We ran rev-vdW-DF2 on the band of the antisymmetric Si-C stretch of CH3 bonded to Si (mixed with the motion of the slab's own bonds; rock of CH3 bonded to Si; 2 modes per cell) at the reacting site before the step O-SiMe3* + HfCl4 → O-HfCl3* + SiMe3Cl (earlier: SiMe3(NMe2) binds at O-H and loses NMe2 as HNMe2) on low-cristobalite SiO₂(101) (single-silanol coverage: 4.9 nm⁻²) (1.6 nm² supercell) and found that its avg. bond length (stretching bonds) is 1.870 angstrom.